Calculated properties

Compound  Case  Theory  Remark  Result
H-terminated Si(100)-(2×1) with one H per dimer atom  reaction Si-H* + ZrCl4 → Si-ZrCl3* + HCl (ligand exchange on a hydrogen-ended surface), 1.18 nm² surface cell  transition-state theory on ωB97M-V//r²SCAN+rVV10  not checked against measurements; the products lie above the transition state  common logarithm of the barrier-crossing frequency per free site, in s⁻¹, from the gas at 1 Torr and 100 °C -14.7; common logarithm of the barrier-crossing frequency per free site, in s⁻¹, from the gas at 1 Torr and 200 °C -11.1; common logarithm of the barrier-crossing frequency per free site, in s⁻¹, from the gas at 1 Torr and 300 °C -8.8; common logarithm of the barrier-crossing frequency per free site, in s⁻¹, from the gas at 1 Torr and 400 °C -7.1; log₁₀ of the first-order rate constant for reaction from the adsorbed state, in s⁻¹, at 100 °C -10.5; log₁₀ of the first-order rate constant for reaction from the adsorbed state, in s⁻¹, at 200 °C -5.5
OH-terminated a-SiO₂, 4.1 OH/nm²  etch step (*O)2SiF(OH) + HF(g) → (*O)2SiF2 + H2O(g) (HF replacing OH), reactant-state bonds at one Si centre: r(Si–F) = 1.59 Å, r(Si–O) = 1.59/1.61/1.63 Å, cell area = 1.45 nm²  transition-state theory on rev-vdW-DF2//r²SCAN+rVV10  r2SCAN+rVV10 missed its lab check on barriers; one patch of a glass that a learned potential made; one site of one small amorphous model; the reference surface relaxed to a lower form; the surface is metastable, as it has a lower form  log10 of the gas-surface reaction rate per open site in s⁻¹ at 1 Torr and 25 °C, gas phase as the initial state -4.1; log10 of the gas-surface reaction rate per open site in s⁻¹ at 1 Torr and 250 °C, gas phase as the initial state -1.4; log10 of the gas-surface reaction rate per open site in s⁻¹ at 1 Torr and 600 °C, gas phase as the initial state 0.1; log10 of the first-order rate constant in s⁻¹ for reaction of the adsorbed reactant at 25 °C -1.4; log10 of the first-order rate constant in s⁻¹ for reaction of the adsorbed reactant at 250 °C 4.3; log10 of the first-order rate constant in s⁻¹ for reaction of the adsorbed reactant at 600 °C 7.3